First-principles data

amorphous InGaZnO4 of low density (5.24 g/cm³), O atom (of a hydroxyl; neighbours In at 2.11 Å (which has 4 O), In at 2.13 Å (5 O); H at 0.964 Å; 0.96 Å from the defect) at an O vacancy holding two H (charge +2; as one H on metal and a hydroxyl; the missing O was bonded to 2 In and 2 Zn; nearest metals In at 2.0 Å, In at 2.2 Å, Zn at 2.2 Å, Zn at 2.3 Å and Ga at 3.4 Å) by HSE06 ΔSCF on r²SCAN geometries (remark: a learned potential made the glass; without the cell's charged background, about 0.2 eV higher per unit of positive charge) => O 1s core-level shift (CLS) from the mean O binding energy in the pristine film 1.50 eV